Calculated properties

## Ti2Al3 (space group C2/m)
MS-PBEl results
calculated energy gap: 0.00 eV